First-principles data

RbCdBiI6 (space group P312), at 3 GPa by DD-PBE0 → calculated lowest direct bandgap 3.884 eV